Within DD-r2SCAN, an interstitial Ag atom in baddeleyite-type HfO₂ (μ_tot(q = +2) = 1 μB, μ_tot(q = +1) = 0 μB) (remark: one vibration describes it poorly; the host also self-traps holes; such barriers missed their lab check, and real ones can be far lower) is found to have a classical activation energy for hole capture at charge +1, from the CC diagram of 0.10 eV and a hole capture barrier from Marcus theory (initial charge state +1) of 0.03 eV. Within r²SCAN, a pair made of C-site Cl and a C vacancy in 4H-SiC (#186) (kk configuration on C sites, total magnetic moment 0 μ_B for q = +3 and 1 μ_B for q = +2, metastable configuration for q = +3) (remark: from an extrapolated curve; such barriers missed their lab check, and real ones can be far lower) is found to have an electron capture barrier Eb (classical, CCD, initial charge state q = +3) of 0.93 eV. An interstitial O atom in wurtzite GaN (μ_tot(q = +1) = 1 μB, μ_tot(q = 0) = 0 μB) was studied in HISS (remark: the same atoms are lower as another defect; from an extrapolated curve; such barriers missed their lab check, and real ones can be far lower), where its classical activation energy for hole capture at charge 0, from the CC diagram equals 0.01 eV. Within DD-r2SCAN, a pair made of In-site W and an interstitial H atom in InGaZnO₄ (#10) (cation-ordered structure, In site coordinated by 6 O, average distance 2.19 Å, total magnetic moment 1 μB for q = +3 and 2 μB for q = +2) (remark: the pair isn't bound at some charges; from an extrapolated curve; such barriers missed their lab check, and real ones can be far lower) is found to have an electron capture barrier Eb (classical, CCD, initial charge state q = +3) of 0.02 eV and a classical activation energy for hole capture at charge +2, from the CC diagram of 0.96 eV.